Calculations on a free-standing ZrO₂ slab (parent phase: tetragonal P42/nmc, orientation: (101), cation layers: 6) (indexed on a 3.6 × 3.6 × 5.2 Å cell, bare, doped with 1 Sn for Zr per 45 Å² cell, dopants in the second cation layer) with one-shot HSE06 on r2SCAN+rVV10 orbitals and geometries (remark: the same calculation in r2SCAN+rVV10 missed its lab check) yield a segregation energy from the film's middle (negative if favorable) of -0.059 eV per Sn. With r2SCAN+rVV10, we obtain for bare anatase TiO₂(001) after fluorine-for-oxygen substitution (3.1 O nm⁻² replaced, F:O exchange ratio 2:1) (1.28 nm² cell) (remark: from a provisional projection; the starting surface has a lower form) a mean ICOHP per F-Ti bond, added F with 1 Ti neighbors of -6.44 eV and an ICOBI-derived mean bond order of F–Ti bonds formed by added F having 1 Ti in the first coordination shell of 0.95. Calculations on a regular Hf-O bond near the interface of HfO2/nitrided SiO2 on Si(001) (1.1 Å into the amorphous SiO2 from interface 2, the first interface of SiO2 with HfO2, total charge 0, reaction: Hf-O + HF → Hf-F + H-O) with r2SCAN + harmonic transition-state theory (remark: one path at one site in one model; may include a change elsewhere in the stack; no saddle lies above both ends; only H's modes are counted, with one too many at the saddle; no tunnelling; not checked against measurements) yield a forward-rate isotope ratio, H over D, at T = 125 °C of 0.8 and a forward-rate isotope ratio, H over D, at T = 400 °C of 0.9. With r2SCAN+rVV10, we obtain for a C atom (in a molecule with no bond to the surface; bonded to 3 C and Ru; one of 2 alike) of intact adsorbed Ru(EtCp)2 on Ru(0001)-(1×1)-H with H in all fcc hollows (coverage 0.99 per nm²) a lower end of the C–C bond-length range of 1.43 Å, a d_max(C–C) of 1.49 Å, an interatomic distance between bonded C and Ru atoms of 2.19 Å and a perpendicular height above the outermost heavy atom of the adsorbate-free substrate of 4.7 Å. With DFT-PBEsol, we obtain for F randomly substituted for Ir in Ir (Fm3̄m) (5.8 per 100 lattice sites) (remark: many defects may have changed form on relaxing) a typical F–F nearest-neighbor distance of 3.10 Å, a typical shortest F–Ir distance for each F atom of 2.23 Å and a typical Ir–Ir nearest-neighbor distance of 2.66 Å. Calculations on the reaction Si3H8* → SiH3SiHSiH3* + H* on Ru/Si-terminated CsCl-type RuSi(110) precovered with 14.4 Si per nm² (0.97 nm² cell) with r2SCAN+rVV10//rev-vdW-DF2 (remark: not checked against measurements; the surface itself rearranges) yield a reaction energy at infinite separation of the adsorbed species of -0.46 eV. Calculations on S at a subsurface interstitial site of Si-terminated TaSi₂(101̄2) (1.0 S atoms/nm², most stable site up to 2.15 Å deep) with rev-vdW-DF2 (remark: a host atom moved far off its site; metastable, as a structure with a displaced host atom lies over 1 eV lower) yield a height h of S above the top atoms of the bare surface of -2.28 Å, a r(S–nearest Si) of 2.24 Å, a r(S–nearest Ta) of 2.29 Å and a QTAIM charge of S of -1.38 e. Calculations on the reaction Sn-O + HCl → Sn-Cl + H-O of one molecule with one Sn-O bond in amorphous SnO2 (at one 2.05 Å bond picked as typical, with the attacked Sn bonded to 6 O, and the leaving O to 3 Sn at angles of 102° and 130° to the bond) with r2SCAN+rVV10 (remark: this method missed its lab check on reaction energies; a learned potential made the glass; other bonds change too; the search is unsure in glasses with a metal; the molecule falls apart with no barrier; includes a lasting rearrangement of the glass) yield a Gibbs energy of reaction Δ_rG (25 °C, all partial pressures 1 bar) of 2.69 eV, a Gibbs energy of reaction Δ_rG (400 °C, all partial pressures 1 bar) of 3.31 eV and a Gibbs energy of reaction Δ_rG (900 °C, all partial pressures 1 bar) of 4.13 eV. Calculations on a Sb substitutional on Al (Sb_Al) in Al₃Sc (Pm3̄m) (rich limits set by the pure elements or spontaneous vacancies, ignoring other compounds) with DFT-r2SCAN (remark: not checked against measurements) yield a Sb impurity formation energy in the Al-rich limit, referenced to bulk Sb of 0.90 eV and a Sb impurity formation energy in the Sc-rich limit, referenced to bulk Sb of 0.25 eV. With ωB97M-V//r2SCAN+rVV10, we obtain for MoO2Cl2 adsorbed on GaN(0001), with three F for every four top Ga atoms (coverage 0.95 per nm², intact) (remark: not checked against measurements; the slab has an unscreened polarization field; a bond of the surface opens) an adsorption energy, defined as E(adsorbate/surface) − E(surface) − E(free adsorbate) of -1.99 eV. Calculations on an ordered monolayer of the thiol C11H24OS (R-SH → RS* + ½ H2, R = 11-hydroxyundecyl) on clean platinum (111) surface (4.28 molecules per nm², 2 per cell) with r2SCAN+rVV10 on rev-vdW-DF2 geometries (remark: this kind of calculation missed its lab check; such changes were mostly too negative) yield a Φ_coated − Φ_uncoated of -2.22 eV. With rev-vdW-DF2//r2SCAN+rVV10, we obtain for the etch step (*N)2SiCl2 + HCl(g) → (*N)SiCl3 + *NH (HCl breaking the Si-N back bond; once the site has reacted with 1 HCl; the site also has a dative bond to *NH2) on Cl/NH-terminated β-Si₃N₄(0001) (6.0 Cl/nm², 6.0 NH/nm²) (1.50 nm² cell) (remark: not checked against measurements) an adsorption energy ΔE_ads of the unreacted species (more negative = more strongly bound) of -0.10 eV. Calculations on a metal with a share of the trapped electrons at an O vacancy holding one H (charge -1; with two electrons trapped on metals) in amorphous InGaZnO₄ (a-InGaZnO₄) with LAK ΔSCF on r2SCAN geometries (remark: not checked against measurements; a learned potential made the glass; without the cell's charged background, about 0.2 eV higher per unit of positive charge; most sites may ionize in a larger cell; some sites aren't minima in HSE06; some sites include a lasting rearrangement of the glass; most sites are probably less stable than at charge +1) yield an In 3d XPS binding-energy shift from the element's average in the defect-free film (mean over 50 In-occupied sites) of -0.46 eV, a ΔE_B(In 3d) relative to the In average in the defect-free film (minimum of 50 In sites) of -1.22 eV, a ΔBE(In 3d) relative to the In mean in the defect-free film (max of 50 In sites) of 0.44 eV, an average In 3d chemical shift for indium bonded to 3 O (14 sites, relative to the mean indium binding energy in the defect-free film) of -0.37 eV, an average In 3d chemical shift for indium bonded to 4 O (22 sites, relative to the mean indium binding energy in the defect-free film) of -0.53 eV and a chemical shift of the In 3d binding energy with respect to its average in the defect-free film, averaged over the 4 In atoms bound to 4 O and 1 H of -0.56 eV. Calculations on a Ga atom (neighbours O at 1.83, 1.85 and 1.86 Å; H at 1.56 Å; nearest metal Ga at 2.87 Å; 1.56 Å from the defect) at an O vacancy holding one H (charge +1; as H on metal; the missing O was bonded to 2 Ga and 1 Zn; nearest metals Ga at 1.6 Å, Zn at 2.3 Å, Ga at 2.8 Å, Ga at 2.8 Å and Ga at 3.2 Å) in Ga-Zn-O in the amorphous phase (Ga:Zn at. ratio 5:1) with LAK on r2SCAN geometries (remark: such values missed their lab check; a learned potential made the glass) yield a ⁷¹Ga quadrupolar coupling constant C_Q of -21.4 MHz and an electric field gradient asymmetry parameter of 0.45. Calculations on the aqueous equilibrium [Zn(C2H3N3)2(H2O)4]²⁺ ⇌ [Zn(C2H2N3)(C2H3N3)(H2O)4]⁺ + H⁺ (ligand, in any protonation state: 1,2,4-triazole) with r2SCAN-D4/SMD//B3LYP-D4 with no outer waters and a literature proton hydration energy (remark: the same calculation in ωB97M-V/SMD missed its lab check; the method's mean absolute error on like measurements is 4.0 log units) yield an acid dissociation constant (pKa) at 25 °C of 5.6. Calculations on the band of the O-H stretch of weakly hydrogen-bonded OH bonded to Si (the higher in wavenumber of 2 such; 2 modes per cell) at the reacting site after the step O-MoOCl3* + H → O-MoOCl2* + HCl (earlier: MoOCl4 binds at O-H and loses Cl as HCl) on (101) surface of α-cristobalite SiO₂ with 4.9 Q³ silanols/nm² (1.6 nm² cell) with r2SCAN+rVV10 (remark: not checked against measurements; the product may have lower forms) yield a per-cell infrared absorption intensity for light polarized normal to the surface of 27 km/mol. With PBEsol on r2SCAN+rVV10 geometries, we obtain for a shorted capacitor of monoclinic (P21/c) Hf0.5Zr0.5O2 (001) between N-ended TiN(111) electrodes (8 cation planes thick, ordered alloy, clamped to the polar phase's lattice, twofold axis a along the polar phase's long axis, rock-salt TiN strained to fit the film, abrupt single-domain model) (remark: not checked against measurements; an electrode reconstructed; an electrode reconstructed in the reference capacitor) an energy measured from that of the same MIM capacitor with a polar film of -19 meV per formula unit and a ΔE_interfaces+field relative to the polar capacitor of 0.29 J/m2. With r2SCAN+rVV10, we obtain for the removal of one surface atom as WO2F2(g) on HF-dosed m-WO₃(001), initially clean, at an uptake of 5.5 HF nm⁻² (1.08 nm² cell) (remark: not checked against measurements; an upper bound) a removal energy at the easiest site found, with any ligands taken from the surface of 4.68 eV. With DFT-HSE06, we obtain for a vacancy on the Si sublattice (V_Si) in zircon-type ZrSiO₄ (charge 0, spin 1, about C1 symmetry, nucleus: O with 1 O at 1.20 Å and 2 Zr at 2.46 to 2.68 Å, 1.2 Å from the atom with the most spin) (remark: a lower, rearranged state exists; the state is in doubt) an a_iso(¹⁷O) of -34.1 MHz, an anisotropic ¹⁷O hyperfine coupling constant b (A∥ = a + 2b) of 38.0 MHz, a quadrupolar coupling constant χ of oxygen-17 of -10.1 MHz, an asymmetry parameter η of 0.23, a N↑ − N↓ in the atom's Voronoi cell of 0.818 electrons and a net s-electron spin within the atom's projector augmented-wave sphere of 0.012 electrons. With r2SCAN on r2SCAN+rVV10 geometries, we obtain for the adsorbed product of the step N2H4 → NH2* + NH2* (N2H4 dissociates at its N-N bond) on bare Cu(110) (coverage 0.93 per nm²) (remark: the product may have lower forms) a work function with the adsorbate present of 4.03 eV. Calculations on the dissociation of adsorbed Si₃H₈ into adsorbed SiH₃SiH₂SiH₂ and H on the F-covered, Si-terminated NbSi₂(101̄2) surface (16.3 F nm⁻²) (1.53 nm² cell) with rev-vdW-DF2 (remark: this method missed its lab check on clean surfaces' barriers; the layer has a lower arrangement that the search missed; the barrier may be far too high, as the path may not begin at the reactant's lowest pose; the surface itself rearranges; counts from the reactant's rearranged layer; the top may be too high, as its layer is in a higher form than the reactant's; may include a further rebuilding of the surface) yield an E_TS relative to the gas-phase reactant of 1.72 eV. Calculations on F-doped amorphous In-Ga-O (one F_O, In:Ga = 3:1) (at an O site originally bonded to Ga at 1.81 Å, Ga at 1.99 Å, In at 2.10 Å) with DD-PBE0 (remark: a learned potential made the glass; not checked against measurements; one site in one model) yield a Fermi level, counted upwards from the conduction band minimum, at which the ion takes two electrons and parts into a neutral O vacancy and a distant ion (charge +1) of 0.48 eV. Calculations on initially bare tetragonal SrTiO3(001), TiO2-ended, after replacing 5.0 O per nm² by S (1.21 nm² cell) with r2SCAN+rVV10 (remark: a rebuilt layer, which a real surface needn't reach; from a provisional projection) yield an ICOHP_avg,before of retained Sr–O back bonds for surface Sr that ends up bonded to 1 added S of -0.57 eV and an ICOHP_avg,after of retained Sr–O back bonds for surface Sr coordinated by 1 added S of -0.59 eV. Calculations on the Y-Zr pair (Y_La–Zr_La) in hexagonal La₂O₃ (in its lowest form at each charge) with DFT-HSE06 (remark: not checked against measurements) yield a min eig(P_ij), elastic dipole tensor, q = -1, E_F − E_VBM = 0 (positive for expansion) of -10.4 eV, an intermediate principal component of the defect elastic dipole in charge state -1, Fermi energy at the valence-band maximum, positive for a defect that expands the host of -3.1 eV and a maximum eigenvalue of the elastic dipole tensor P_ij for q = -1 and E_F = E_VBM (positive = expansive) of -1.6 eV.